DFT results

r²SCAN+U predicts that La2U2O7 (space group Fd-3m) has a mean electron mass of 0.68 electron masses.
r²SCAN+U gives Cd<sub>2</sub>MnSbO<sub>6</sub> (space group C2/m) a mean electron mass of 2.80 electron masses.
r2SCAN predicts that SrTe<sub>2</sub>O<sub>5</sub> (space group P2<sub>1</sub>/c) has a mean electron mass of 1.00 electron masses.
r2SCAN predicts that Y<sub>2</sub>HgO<sub>4</sub> (space group C2/m) has a mean electron mass of 1.40 electron masses.
r²SCAN+rVV10 gives C13H11ClN2O2 (space group P-1) a mean electron mass of 25.00 electron masses.
r²SCAN+U gives AuV<sub>2</sub>O<sub>6</sub> (space group P-1) a mean electron mass of 2.90 electron masses.
r2SCAN gives KLiRhF<sub>6</sub> (space group P312) a mean electron mass of 16.00 electron masses.
r²SCAN+rVV10 predicts that C<sub>10</sub>H<sub>14</sub>O<sub>4</sub>Pd (space group P2<sub>1</sub>/c) has a mean electron mass of 24.00 electron masses.
r²SCAN+rVV10 gives C<sub>7</sub>H<sub>7</sub>IO (space group Pca2<sub>1</sub>) a mean electron mass of 3.90 electron masses.
r2SCAN predicts that KTaF6 (space group P42/mcm) has a mean electron mass of 39.00 electron masses.
r2SCAN predicts that Rb<sub>4</sub>IO<sub>5</sub> (space group I4) has a mean electron mass of 3.80 electron masses.
r²SCAN+rVV10 gives Cd<sub>3</sub>PCl<sub>3</sub> (space group P-3m1) a mean electron mass of 0.28 electron masses.
r2SCAN predicts that PaPuN<sub>2</sub>Se (space group I4mm) has a mean electron mass of 1.70 electron masses.
r²SCAN+rVV10 predicts that Cs2TlCl5 (space group Pnma) has a mean electron mass of 0.93 electron masses.
r2SCAN gives Sr3MgRu2O9 (space group P21/c) a mean electron mass of 3.40 electron masses.
r²SCAN+U predicts that K3ZnFe2F9 (space group C2) has a mean electron mass of 0.52 electron masses.